Simulation summary

Compound & Symmetry & System & Functional & Remark & Result \\
\hline
BAs & F-43m & in shear on (001) along [110], other stresses relaxed & PBEsol & - & true shear stress τ at γ = 1.4% 2.10 GPa; true shear stress τ at γ = 3.5% 5.25 GPa; true shear stress τ at γ = 7% 10.4 GPa; true shear stress τ at γ = 10.5% 15.2 GPa; true shear stress τ at γ = 14% 19.6 GPa; true shear stress τ at γ = 17.5% 23.5 GPa \\
AlN(0001) with 75% of a monolayer of F, counted per top Al atom & - & recoil ejection of Al from the surface, kick along the outward normal to Al, 3 Al-N and 2 Al-F bonds to the surface, 1.69 Å below the highest atom, 1.00 nm² cell at 0 K & r2SCAN & - & mean length of its Al–N bonds with the surface prior to the kick 1.92 Å; mean length of its Al–F bonds with the surface prior to the kick 2.12 Å; atoms-in-molecules (AIM) charge on the kicked Al before the impulse 2.44 e; average Bader charge on the bonded F neighbours prior to recoil -0.90 e; average Bader charge on the bonded N neighbours prior to recoil -2.36 e \\
Mo(110), with half a layer of O in threefold hollows (2×1) & - & surface Mo atom (bonded to O and 10 Mo, and to C and O of the adsorbate; 1.1 Å below the adsorbate-free surface's top heavy atom; one of 3 alike) beside intact adsorbed tricarbonyl(1,3-cyclohexadiene)ruthenium, coverage 0.89 per nm² & PBEsol ΔSCF on r²SCAN+rVV10 geometries & its lab check passed, but had no case like this; a bond of the surface opens & E$_{B}$(Mo 3d5/2) (E$_{F}$ = 0, calibrated to one experimental line) 228.12 eV; ΔBE(Mo 3d5/2) vs. the substrate peak 0.22 eV \\
adsorbed P monomer on ML 1T-PtSe$_{2}$ & - & - & HSE06//r²SCAN+rVV10 & the same calculation in r2SCAN+rVV10 missed its lab check on barriers; the adatom is metastable, as it's lower once it enters or rearranges the surface; it may sink or react before it hops & minimum activation energy for surface diffusion by hopping 1.181 eV \\
amorphous In-Zn oxide (In:Zn = 1:2) & - & Zn atom (bonded to 4 O; 3.28 Å from the defect) at interstitial H (charge -1; as H on metal; nearest metals Zn at 1.6 Å, Zn at 1.7 Å, In at 2.8 Å, Zn at 2.8 Å and Zn at 3.3 Å) & HSE06 on r²SCAN geometries & such values missed their lab check; a learned potential made the glass; usually not the lowest form at this charge & ⁶⁷Zn quadrupolar coupling constant C_Q -23.3 MHz \\
zincite (OZn) & - & Sn-Li pair (Sn$_\text{Zn}$–Li$_\text{Zn}$), most stable configuration of each charge state & DD-r²SCAN & not checked against measurements & lowest principal value of the defect elastic dipole, q = +1, Fermi energy at the valence-band maximum (expansion positive) 1.8 eV; P$_{2}$ (principal elastic dipole components ordered P$_{1}$ ≤ P$_{2}$ ≤ P$_{3}$, positive = expansive), q = +1, E$_{F}$ = E$_{VBM}$ 9.2 eV; largest eigenvalue of the defect force-dipole tensor at charge +1, with the Fermi level at the valence band edge (positive when the defect expands the lattice) 9.4 eV \\
pristine tungsten (110) substrate & - & Cl atom (bonded to Zr, and to W of the surface; one of 3 alike) of intact adsorbed ZrCl4, 0.88 nm⁻² coverage & PBEsol ΔSCF on r²SCAN+rVV10 geometries & not checked against measurements; partly dissociated, with a bond stretched by over 18% & Cl 2p3/2 binding energy shift relative to Cl bonded to Zr in gas-phase ZrCl$_{4}$ (work function of the adsorbate-free surface added) -2.11 eV \\
dissociative ionization of isolated Mg(OH)(Me-amd) by electron impact, forming the Mg(OH)⁺ ion, a neutral Me-amd fragment and 2 electrons & - & Me-amd: N,N'-dimethylacetamidinato & B2GP-PLYP-D3(BJ)//ωB97X-D3(BJ) & not checked against measurements & thermochemical threshold E$_{th}$(0 K) 11.89 eV \\
the aqueous cleavage of the Si-Si bond of Si(SiH3)2F-SiH3 (a cluster model of silicon) by acid hydrolysis with H3O⁺ & - & 3 further explicit waters, etchant at 1 mol/L, associative path & DLPNO-CCSD(T)/CBS//B3LYP-D4 plus ωB97M-V/SMD solvation & this method missed its lab check; no saddle was found, so a constrained structure stands in for it; probably too high, as the hydronium must stay beside the bond & free energy of the Si–O bond-forming transition state TS1 relative to the isolated reactants at 25 °C 107.6 kJ mol⁻¹ \\
zinc-blende Si$_{0.5}$Ge$_{0.5}$ & No. 216 & H-C pair (H$_\text{i}$–C$_\text{Si}$), an ordered alloy, charge 0, C3v symmetry, local vibrational mode: the 3rd highest of 4, 2-fold degenerate & HSE06 at r²SCAN's lattice & - & harmonic vibrational frequency (64-site supercell, single k-point) 579 cm⁻¹ \\
reaction Ru(C6H6)(tmm)* → Ru(cyclo[CCHCHCHCHCH])(tmm)* + H* on Ru(0001) precovered with 10.1 H per nm² & - & 1.59 nm² cell, tmm: trimethylenemethane & optB88-vdW//rev-vdW-DF2 & the same calculation in rev-vdW-DF2 missed its lab check on clean surfaces' barriers; the barrier may be too high, as the path starts above the reactants' lowest state; the search may have missed a lower arrangement of the layer; any barrier to entering the layer is left out & apparent activation barrier, referenced to the gas-phase reactant -0.68 eV \\
tetragonal BaO$_{3}$Ti & No. 99 & substitutional As impurity at the O site, site 1b, first coordination shell 2 × Ti, average site–Ti distance 2.05 Å & r²SCAN with HSE06 band edges & the perfect host is probably unstable at 0 K; this method missed its lab check & most positive stable charge 7 e \\
shorted metal-ferroelectric-metal structure of Pca2_1 ZrO$_{2}$(111) with Ru(0001) as top and bottom electrodes & - & 6 cation planes thick, hcp Ru strained to fit the film, abrupt single-domain model, polarization counted from cubic fluorite, with 1/2 N added for each outermost cation at its top interface, at the top electrode & PBEsol on r²SCAN+rVV10 geometries & the same calculation in r2SCAN+rVV10 missed its lab check; includes any change in the interface's bonding & ΔΦ$_{B}$ for electrons (P away from electrode − P toward electrode) -0.12 eV \\
anatase O$_{2}$Ti & No. 141 & substitutional Co impurity at the Ti site, charge +1, spin 1, about Cs symmetry, nucleus: O with 1 Co at 1.85 Å and 2 Ti at 1.97 Å, 1.85 Å from the atom with the most spin & PBEsol on HSE06 geometries & a lower, rearranged state exists; another electronic state than HSE06's & ¹⁷O isotropic hyperfine coupling constant -2.63 MHz; anisotropic part b of the ¹⁷O hyperfine interaction (A∥ = a$_{iso}$ + 2b) -1.58 MHz; ¹⁷O C$_{Q}$ -4.83 MHz; spin-up minus spin-down electron count in the atom's Voronoi cell 0.086 electrons \\
the reaction H2* + Cl* → HCl* + H* on Ni/Si-terminated NiSi(111) precovered with 6.9 Cl per nm² & - & 1.16 nm² cell & rev-vdW-DF2 & this method missed its lab check on clean surfaces' barriers & ΔE$_{a}$,app (covered − clean), with gas-phase reference states 0.55 eV \\
transition state of the gas-phase reaction Ru(dmpd)2 + C6H5OH → Ru(OC6H5)(dmpd) + Hdmpd & - & singlet path; second reactant: a molecular model of a phenolic hydroxyl; surface modeled: an oxidised carbon mask, or a resist; Hdmpd: 2,4-dimethyl-1,3-pentadiene, dmpd: 2,4-dimethylpentadienyl & ωB97X-D3(BJ) & - & r(Ru–C) for the bond being broken 2.15 Å; Mayer bond index of the breaking Ru···C bond 1.78; r(H–O) for the bond being broken 1.23 Å; Mayer bond index of the breaking H···O bond 0.40; Ru-O distance (forming bond) 2.11 Å; Mayer bond order of the forming Ru-O bond 0.36 \\
(Mg, Ti) co-doped layered hexagonal GaN with 16.7% Mg and 16.7% Ti on the cation sites, layers held flat & - & film constrained in plane to the (0001) net of the wurtzite phase, equibiaxial strain +2%, alloy modeled by one Ga$_{32}$Mg$_{8}$Ti$_{8}$N$_{48}$ SQS & r²SCAN+rVV10 & not checked against measurements & relative energy (wurtzite film = 0) 266.4 meV per formula unit \\
ZrO$_{2}$ (polar orthorhombic, No. 29) doped with Y on 3.12% of cation sites and H on 1.56% of anion sites & - & fully relaxed Zr$_{31}$YO$_{63}$H supercell, one special quasi-random structure & r²SCAN+rVV10 & - & average dynamical charge of Y, Born (transverse) 3.93 e; average dynamical charge of Zr, Born (transverse) 5.36 e; average dynamical charge of O, Born (transverse) -2.68 e; average dynamical charge of H, Born (transverse) -0.96 e \\
amorphous In-Zn oxide (In:Zn = 2:1) & - & In atom (bonded to 6 O; 3.01 Å from the defect) at an O vacancy with one H 3.1 Å away (charge -1; as H on metal; the missing O was bonded to 3 In; the metals nearest to the vacant site are In at 1.5 Å, In at 2.1 Å, In at 2.4 Å, Zn at 2.4 Å and In at 3.6 Å) & r2SCAN & not checked against measurements; a learned potential made the glass; it may ionize in a larger cell; metals trap two of the electrons, and in HSE06 such forms are almost never as stable as charge +1; includes a lasting rearrangement of the glass; without the cell's charged background, about 0.2 eV higher per unit of positive charge; with the core hole its sign may differ & initial-state In 1s core-level shift (CLS) from the mean In binding energy in the defect-free film -0.28 eV; initial-state In 1s core-level binding energy shift relative to the same atom in the defect-free structure -0.10 eV \\
coherent epitaxial Si$_{0.5}$Ge$_{0.5}$ film on Si(001) & - & Si atom (bonded to 2 Si at 2.37 to 2.50 Å and 1 Ge at 2.42 Å; 2.0 Å from the defect's centre; 2.1 Å into the Si0.5Ge0.5 from the interface) at a Ge vacancy (charge -1; spin moment 1 μB; 3.5 Å into the Si0.5Ge0.5 from the interface) in a stack & PBEsol ΔSCF on HSE06 geometries & atoms' shifts narrowly missed their lab check; one small model of the interface; includes a move of the unpaired electrons, which photoemission may not show; the frozen core made Si's shifts 12% too large in test molecules & final-state component of the Si 2p CLS vs. the same atom in the defect-free cell -0.36 eV \\
gas-phase reaction Ru(C2H5)Cp(CO)2 + Si(OH)2(OSiH3)2 → Ru(OSi(OH)(OSiH3)2)Cp(CO)2 + C2H6 & - & second reactant: a molecular model of a geminal silanol; surface modeled: silica & PBE0-D3(BJ)//ωB97X-D3(BJ) & not checked against measurements & enthalpy of reaction at 298 K -18.3 kJ mol⁻¹ \\
gas-phase ligand exchange between Zr(CH$_{3}$)F$_{3}$ and Al(CH$_{3}$)$_{3}$ to form Zr(CH$_{3}$)$_{2}$F$_{2}$ and Al(CH$_{3}$)$_{2}$F & - & - & collision-limit rate theory on ωB97M-V//ωB97X-D3(BJ) & not checked against measurements; no saddle was found, and the real rate may be far lower; the pair may be trapped as a complex & log10 of an upper limit on the rate constant (cm³ molecule⁻¹ s⁻¹) at 100 °C in the high-pressure limit -12.1; log10 of an upper limit on the rate constant (cm³ molecule⁻¹ s⁻¹) at 200 °C in the high-pressure limit -11.3; log10 of an upper limit on the rate constant (cm³ molecule⁻¹ s⁻¹) at 300 °C in the high-pressure limit -10.7; log10 of an upper limit on the rate constant (cm³ molecule⁻¹ s⁻¹) at 400 °C in the high-pressure limit -10.4 \\
amorphous Ga-Zn-O with Ga:Zn = 1:2 & - & O atom (bonded to 1 Ga and 2 Zn at 1.81 to 1.98 Å), no defects, quench #3 & HSE06 on r²SCAN geometries & such values missed their lab check; a learned potential made the glass; the sign means little, as η is near 1 & nuclear quadrupole coupling constant C_Q of ¹⁷O 4.98 MHz \\
bare m-HfO$_{2}$(001) surface & - & surface Hf atom (bonded to 4 O, and to Cl of the adsorbate; 0.8 Å below the adsorbate-free surface's top heavy atom) beside intact adsorbed AlMe2Cl, 0.95 nm⁻² coverage & HSE06 ΔSCF on r²SCAN+rVV10 geometries & its lab check passed, but had no case like this; the surface is metastable, as it has a lower form; its calibration, in a metal, may not carry over; a bond of the surface opens; less sure for a transition metal in a compound & Hf 4f7/2 BE (vs. E$_{vac}$ of the adsorbate-free surface, one-point calibration to experiment) 22.15 eV \\
gaseous Y(OAc)3⁺ & - & doublet, cation of: tris(acetato)yttrium & ωB97X-D3(BJ) & - & vibrational zero-point energy 4.141 eV \\
Mo2C & Pbcn & interstitial O, most stable site, O next to 4 Mo, host C displaced off the lattice sites & r2SCAN & - & partial charge on oxygen from Bader analysis -1.20 e; volume of the O atom's Bader basin 8.3 Å^3 \\
CHNH* → CH* + NH* on the Si-terminated HfSi(210) surface (b < c < a) & - & - & harmonic transition-state theory on RPBE//rev-vdW-DF2 & - & log₁₀ of the forward rate constant k$_{f}$ (s⁻¹) at 200 °C 2.5; log₁₀ of the forward rate constant k$_{f}$ (s⁻¹) at 300 °C 4.4; log₁₀ of the forward rate constant k$_{f}$ (s⁻¹) at 400 °C 5.8; log10 of the reverse rate coefficient in s⁻¹ per surface site at 300 °C, for unit coverages of the reacting species -4.7 \\
amorphous In-Ga-O with In:Ga = 1:1 & - & Ga atom (neighbours O at 1.84, 1.90 and 1.91 Å; nearest metal In at 3.06 Å; 2.83 Å from the defect) with the most spin in its sphere at an O vacancy holding one H (charge 0; as H on metal; the missing O was bonded to 1 In and 2 Ga; nearest metals Ga at 1.8 Å, In at 2.1 Å, Ga at 2.8 Å, In at 3.5 Å and Ga at 3.7 Å) & r2SCAN & a learned potential made the glass; it may ionize in a larger cell; this form is never the stable one in HSE06 & l = 0 component of the spin population in the atom's PAW augmentation sphere 0.177 electrons; on-site p spin magnetisation within the PAW radius 0.130 electrons; d-projected spin population within the atomic PAW sphere -0.004 electrons \\
C5H5 overlayer on Si-terminated Mo$_{5}$Si$_{3}$(110) & - & cell cross-section 1.68 nm^2 & RPBE//rev-vdW-DF2 & not checked against measurements & mean reaction energy per adsorbate for forming the adlayer from CH$_{4}$(g) and H$_{2}$(g), at 0.6 nm⁻² 6.71 eV; mean reaction energy per adsorbate for forming the adlayer from CH$_{4}$(g) and H$_{2}$(g), at 1.2 nm⁻² 6.74 eV; mean reaction energy per adsorbate for forming the adlayer from CH$_{4}$(g) and H$_{2}$(g), at 1.8 nm⁻² 6.74 eV; mean reaction energy per adsorbate for forming the adlayer from CH$_{4}$(g) and H$_{2}$(g), at 2.4 nm⁻² 6.83 eV; mean reaction energy per adsorbate for forming the adlayer from CH$_{4}$(g) and H$_{2}$(g), at 3.0 nm⁻² 7.00 eV; mean reaction energy per adsorbate for forming the adlayer from CH$_{4}$(g) and H$_{2}$(g), at 3.6 nm⁻² 7.04 eV \\
HfS2 (P-3m1) with N on 5.56% of the S sites (1.7×10²¹ cm⁻³) & - & bulk layered crystal, periodic array of neutral dopants, at the undoped r2SCAN+rVV10 lattice, no spin-orbit coupling & LAK on r²SCAN+rVV10 geometries & not checked against measurements & shift of the valence band maximum on doping, referenced to the host atomic cores -0.029 eV; spectral weight retained by the valence band edge 93 %; atom-projected weight of N at the valence band edge E$_{V}$ 0.5 %; doping-induced conduction band edge shift (aligned at the host cores) 0.232 eV; unfolded weight at the conduction band edge E$_{c}$ 85 %; N-projected weight of the conduction-band edge 0.7 % \\
amorphous oxide with a metal composition of In:Ga:Zn = 1:2:1 & - & Zn atom (neighbours O at 1.88, 1.90, 1.94 and 2.20 Å; nearest metal Ga at 2.83 Å; 3.06 Å from the defect) at interstitial H (charge +1; as a hydroxyl; nearest metals Ga at 2.4 Å, Ga at 2.8 Å, Ga at 2.8 Å, Zn at 2.8 Å and Ga at 2.9 Å) & LAK ΔSCF on r²SCAN geometries & not checked against measurements; a learned potential made the glass; includes a lasting rearrangement of the glass; without the cell's charged background, about 0.2 eV higher per unit of positive charge & Zn 2p BE shift vs. mean Zn BE of the defect-free film -0.41 eV \\
α-cristobalite SiO2(101) with 4.9 single silanols per nm² & - & band of the O-H stretch of hydrogen-bonded OH2 bonded to Mg (one mode per cell) at the reacting site before the step Mg-O-H* + Hf(NMe2)4 → Mg-O-Hf(NMe2)3* + HNMe2 (earlier: MgCp2 binds at O-H and loses Cp as CpH, then H2O replaces the grafted group's Cp with OH, releasing CpH), 1.6 nm² cell & PBEsol & such values missed their lab check in r2SCAN+rVV10; other bonds also changed, which the equation doesn't show & harmonic frequency ω 2953 cm⁻¹ \\